PBEsol+DMFT predicts that FePSe in P21/c, #14 (-0.75% axial strain in the [001] direction) has a long-time d-shell moment in the paramagnet (maximum over sites) of 0.005 μB and a largest instantaneous d-shell magnetic moment of 1.592 μB.
PBEsol+DMFT gives CoPtFe5Mn in Amm2, #38 (at p = 2.5 GPa) a long-time d-shell moment in the paramagnet (maximum over sites) of 3.108 μB and a largest instantaneous d-shell magnetic moment of 3.378 μB.
PBEsol+DMFT gives AlMnNi2C in P4/mmm a long-time d-shell moment in the paramagnet (maximum over sites) of 0.968 μB, a largest instantaneous d-shell magnetic moment of 2.143 μB and a quasi-particle mass in units of the bare band mass of 2.095.
PBEsol+DMFT gives ordered Hf0.2Ti0.8N in I4/mmm, #139 a long-time d-shell moment in the paramagnet (maximum over sites) of 0.114 μB, a largest instantaneous d-shell magnetic moment of 1.450 μB and a quasi-particle mass in units of the bare band mass of 1.186.
PBEsol+DMFT predicts that Ga3Co4V in P4/mmm, #123 has a long-time d-shell moment in the paramagnet (maximum over sites) of 0.431 μB, a largest instantaneous d-shell magnetic moment of 1.878 μB and a quasi-particle mass in units of the bare band mass of 1.625.
PBEsol+DMFT predicts that Sn2NiP3 in Cm, #8 has a long-time d-shell moment in the paramagnet (maximum over sites) of 0.084 μB, a largest instantaneous d-shell magnetic moment of 1.009 μB and a quasi-particle mass in units of the bare band mass of 1.187.
PBEsol+DMFT gives CrRu2Ir6 in C2/m a long-time d-shell moment in the paramagnet (maximum over sites) of 0.394 μB, a largest instantaneous d-shell magnetic moment of 2.086 μB and a quasi-particle mass in units of the bare band mass of 1.122.
PBEsol+DMFT predicts that SnAl5Pd3Ru3 in Cmm2, #35 (+1% biaxial strain parallel to (001), zero out-of-plane strain) has a long-time d-shell moment in the paramagnet (maximum over sites) of 0.061 μB, a largest instantaneous d-shell magnetic moment of 1.378 μB and a quasi-particle mass in units of the bare band mass of 1.053.
PBEsol+DMFT predicts that AlPt4Nb2Ti in R-3m, #166 has a long-time d-shell moment in the paramagnet (maximum over sites) of 0.281 μB, a largest instantaneous d-shell magnetic moment of 1.738 μB and a quasi-particle mass in units of the bare band mass of 1.150.
PBEsol+DMFT gives B2 Mo0.5W0.5 a long-time d-shell moment in the paramagnet (maximum over sites) of 0.065 μB, a largest instantaneous d-shell magnetic moment of 1.710 μB and a quasi-particle mass in units of the bare band mass of 1.056.
PBEsol+DMFT predicts that CuAl3W10Ti2 in Fmm2, #42 has a long-time d-shell moment in the paramagnet (maximum over sites) of 0.125 μB, a largest instantaneous d-shell magnetic moment of 1.597 μB and a quasi-particle mass in units of the bare band mass of 1.030.
PBEsol+DMFT gives Fe6Al5Ge in Cmmm a long-time d-shell moment in the paramagnet (maximum over sites) of 0.562 μB, a largest instantaneous d-shell magnetic moment of 1.729 μB and a quasi-particle mass in units of the bare band mass of 1.606.
PBEsol+DMFT gives Ga2Co2Sc in I4/mmm, #139 a long-time d-shell moment in the paramagnet (maximum over sites) of 0.151 μB, a largest instantaneous d-shell magnetic moment of 1.426 μB and a quasi-particle mass in units of the bare band mass of 1.298.
PBEsol+DMFT gives TaNbW2 in Fm-3m a long-time d-shell moment in the paramagnet (maximum over sites) of 0.046 μB, a largest instantaneous d-shell magnetic moment of 1.701 μB and a quasi-particle mass in units of the bare band mass of 1.016.
PBEsol+DMFT gives GaNi6Ti in P4/mmm, #123 a long-time d-shell moment in the paramagnet (maximum over sites) of 0.130 μB, a largest instantaneous d-shell magnetic moment of 1.603 μB and a quasi-particle mass in units of the bare band mass of 1.548.
PBEsol+DMFT gives CoRu4V5 in P4/mmm, #123 a long-time d-shell moment in the paramagnet (maximum over sites) of 0.858 μB, a largest instantaneous d-shell magnetic moment of 1.927 μB and a quasi-particle mass in units of the bare band mass of 1.744.
PBEsol+DMFT gives RuCo2IrSi4 in Pmmm, #47 (at p = 5 GPa) a long-time d-shell moment in the paramagnet (maximum over sites) of 0.133 μB, a largest instantaneous d-shell magnetic moment of 1.380 μB and a quasi-particle mass in units of the bare band mass of 1.184.
PBEsol+DMFT gives AgCoLa2 in P21/m, #11 a long-time d-shell moment in the paramagnet (maximum over sites) of 0.145 μB, a largest instantaneous d-shell magnetic moment of 1.446 μB and a quasi-particle mass in units of the bare band mass of 1.134.
PBEsol+DMFT gives Mn3Si in Fm-3m (+1% uniaxial strain along [111]) a long-time d-shell moment in the paramagnet (maximum over sites) of 2.249 μB and a largest instantaneous d-shell magnetic moment of 2.716 μB.
PBEsol+DMFT predicts that CuAgCo2 in P4mm, #99 has a long-time d-shell moment in the paramagnet (maximum over sites) of 1.041 μB, a largest instantaneous d-shell magnetic moment of 1.671 μB and a quasi-particle mass in units of the bare band mass of 2.952.
PBEsol+DMFT gives RhCo4Ir3 in P4mm, #99 a long-time d-shell moment in the paramagnet (maximum over sites) of 1.272 μB, a largest instantaneous d-shell magnetic moment of 1.755 μB and a quasi-particle mass in units of the bare band mass of 2.455.
PBEsol+DMFT predicts that CoLaAs in I41md, #109 (in the unit cell of LaPtAs) has a long-time d-shell moment in the paramagnet (maximum over sites) of 0.824 μB, a largest instantaneous d-shell magnetic moment of 1.591 μB and a quasi-particle mass in units of the bare band mass of 2.288.
PBEsol+DMFT predicts that Ni3PdZr3P4 in Pm, #6 has a long-time d-shell moment in the paramagnet (maximum over sites) of 0.044 μB, a largest instantaneous d-shell magnetic moment of 1.000 μB and a quasi-particle mass in units of the bare band mass of 1.101.
PBEsol+DMFT gives Ga4Ru3Mn in P4/mmm, #123 a long-time d-shell moment in the paramagnet (maximum over sites) of 2.813 μB and a largest instantaneous d-shell magnetic moment of 3.135 μB.
PBEsol+DMFT predicts that TiZrSc6O2 in Cm, #8 has a long-time d-shell moment in the paramagnet (maximum over sites) of 0.504 μB, a largest instantaneous d-shell magnetic moment of 1.758 μB and a quasi-particle mass in units of the bare band mass of 1.107.
PBEsol+DMFT predicts that NbTa2B4 in Immm, #71 has a long-time d-shell moment in the paramagnet (maximum over sites) of 0.047 μB, a largest instantaneous d-shell magnetic moment of 1.669 μB and a quasi-particle mass in units of the bare band mass of 1.022.
PBEsol+DMFT predicts that TiAg2Ba2Se4S in Cm, #8 (in the unit cell of Ba2Ag2ZrSe4S) has a long-time d-shell moment in the paramagnet (maximum over sites) of 0.121 μB, a largest instantaneous d-shell magnetic moment of 1.449 μB and a quasi-particle mass in units of the bare band mass of 1.124.
PBEsol+DMFT gives Al2Co7 in P-3m1, #164 a long-time d-shell moment in the paramagnet (maximum over sites) of 1.473 μB, a largest instantaneous d-shell magnetic moment of 1.810 μB and a quasi-particle mass in units of the bare band mass of 3.323.
PBEsol+DMFT predicts that AgCo7 in P-6m2, #187 (+2.4% uniaxial deformation along [11-20], cell otherwise fixed) has a long-time d-shell moment in the paramagnet (maximum over sites) of 1.006 μB, a largest instantaneous d-shell magnetic moment of 1.670 μB and a quasi-particle mass in units of the bare band mass of 2.751.
PBEsol+DMFT predicts that Fe3Pt12Al in P4/mmm has a long-time d-shell moment in the paramagnet (maximum over sites) of 2.875 μB and a largest instantaneous d-shell magnetic moment of 3.019 μB.
PBEsol+DMFT predicts that Nb3ZrSi2 in Fmm2, #42 has a long-time d-shell moment in the paramagnet (maximum over sites) of 0.117 μB, a largest instantaneous d-shell magnetic moment of 1.746 μB and a quasi-particle mass in units of the bare band mass of 1.085.
PBEsol+DMFT predicts that CuRu4 in I4/m, #87 (applied [100]–[001] shear of +3.6%) has a long-time d-shell moment in the paramagnet (maximum over sites) of 0.212 μB, a largest instantaneous d-shell magnetic moment of 1.603 μB and a quasi-particle mass in units of the bare band mass of 1.268.